{"compound": "wurtzite LiBr", "space_group": "P63mc", "method": "r2SCAN", "work of adhesion to Li(001) by r2SCAN [J/m²]": 0.17, "energy of the interface with Li(001) by r2SCAN [J/m²]": 0.50, "wetting ratio with Li(001) by r2SCAN": 0.19}